Calculated properties

wurtzite ZnS with Mg on 41.7% of the cation sites (stress-free, one quasi-random Zn28Mg20S48 cell) was studied in DFT-LDA (remark: not checked against measurements), where its ε$_{11}$^S (static, ⊥ c) equals 7.73, its static dielectric tensor component ε$_{33}$ at fixed strain equals 8.20, its electronic dielectric constant in the basal plane equals 5.23 and its ε$_∞$,∥ equals 5.33. Within DFT-LDA, wurtzite-type AlN containing 2.08 at.% substitutional arsenic on an anion basis (stress-free, Al48N47As cell) is found to have an ε$_{11}$^S (static, ⊥ c) of 8.30 and a static dielectric tensor component ε$_{33}$ at fixed strain of 9.98. wurtzite AlN with Ca on 25% of the cation sites and Sn on 25% of the cation sites (stress-free, one quasi-random Al24Ca12Sn12N48 cell) was studied in r2SCAN meta-GGA, where its ε$_{11}$^S (static, ⊥ c) equals 10.36 and its static dielectric tensor component ε$_{33}$ at fixed strain equals 12.13. Within r2SCAN+rVV10, scandium-doped wurtzite Zn$_{0.67}$Mg$_{0.33}$O (8.33% of the cation sites) with 4.17% compensating cation vacancies (stress-free, one quasi-random Zn26Mg16Sc4O48 cell) (remark: not checked against measurements) is found to have an ε$_{11}$^S (static, ⊥ c) of 7.36 and a static dielectric tensor component ε$_{33}$ at fixed strain of 13.09. Within r2SCAN+rVV10, cerium-doped wurtzite ZnO (4.17% of the cation sites) with 4.17% compensating cation vacancies (stress-free, one quasi-random Zn44Ce2O48 cell) (remark: not checked against measurements) is found to have an ε$_{11}$^S (static, ⊥ c) of 10.32 and a static dielectric tensor component ε$_{33}$ at fixed strain of 11.00. scandium-doped wurtzite Zn$_{0.67}$Mg$_{0.33}$O (12.5% of the cation sites) with 6.25% compensating cation vacancies (stress-free, one quasi-random Zn23Mg16Sc6O48 cell) was studied in DFT-LDA (remark: not checked against measurements), where its ε$_{11}$^S (static, ⊥ c) equals 7.86 and its static dielectric tensor component ε$_{33}$ at fixed strain equals 12.64. GaN (wurtzite), Zn content 37.5% and Mo content 12.5% of cation sites (stress-free, one quasi-random Ga24Zn18Mo6N48 cell) was studied in HSE06 hybrid DFT (remark: not checked against measurements; only r2SCAN+rVV10 found the lowest electronic state), where its ε$_{11}$^S (static, ⊥ c) equals 13.45 and its static dielectric tensor component ε$_{33}$ at fixed strain equals 18.03. Within r2SCAN+rVV10, AlN (wurtzite), Sr content 25% and Ge content 25% of cation sites (stress-free, one quasi-random Al24Sr12Ge12N48 cell) is found to have an ε$_{11}$^S (static, ⊥ c) of 10.95 and a static dielectric tensor component ε$_{33}$ at fixed strain of 12.87.